Simulation summary

CdHgZn2Se4 [Cm], -2% uniaxial strain along [100]
functional: HSE
cell parameter a: 15.18 Å
unit-cell edge length b: 4.201 Å
lattice parameter c: 7.267 Å
crystallographic density Dx: 6.090 g/cc
average distance from each atom to its closest neighbor: 2.516 Å
minimum distance from Cd to its nearest neighbors: 2.630 Å

In2GaAlP3Sb [Cm], +1% biaxial strain in the (001) plane
functional: HSE
cell parameter a: 8.373 Å
unit-cell edge length b: 8.300 Å
lattice parameter c: 5.813 Å
crystallographic density Dx: 4.448 g/cc
average distance from each atom to its closest neighbor: 2.483 Å
minimum distance from Al to its nearest neighbors: 2.417 Å

NbRuIrCo intermetallic [Pmmm]
functional: r²SCAN
cell parameter a: 3.767 Å
unit-cell edge length b: 3.796 Å
lattice parameter c: 3.856 Å
crystallographic density Dx: 13.40 g/cc
average distance from each atom to its closest neighbor: 2.674 Å

VTiTaC3 [C2]
functional: r²SCAN
cell parameter a: 5.301 Å
unit-cell edge length b: 9.148 Å
lattice parameter c: 3.061 Å
crystallographic density Dx: 8.652 g/cc
average distance from each atom to its closest neighbor: 2.138 Å
average nearest-neighbor distance around V (CN = 6): 2.146 Å

RbKPtC₂ (rubidium potassium platinum carbide) [P3m1]
functional: r²SCAN
cell parameter a: 5.276 Å
lattice parameter c: 5.205 Å
crystallographic density Dx: 4.549 g/cc
average distance from each atom to its closest neighbor: 2.136 Å
average nearest-neighbor distance around K (CN = 12): 3.459 Å

YTi₂Mn₃ intermetallic [P4/mmm]
functional: GGA-PBEsol
cell parameter a: 3.070 Å
lattice parameter c: 9.451 Å
crystallographic density Dx: 6.513 g/cc
average distance from each atom to its closest neighbor: 2.607 Å

CrAlH₆ (chromium aluminum hydride) [R-3]
functional: GGA-PBEsol
cell parameter a: 4.274 Å
lattice parameter c: 11.71 Å
crystallographic density Dx: 2.287 g/cc
average distance from each atom to its closest neighbor: 1.708 Å

Sr₂IrRhN₂ (strontium iridium rhodium nitride) [Pmmm]
functional: r²SCAN
cell parameter a: 3.737 Å
unit-cell edge length b: 3.779 Å
lattice parameter c: 7.862 Å
crystallographic density Dx: 7.453 g/cc
average distance from each atom to its closest neighbor: 2.153 Å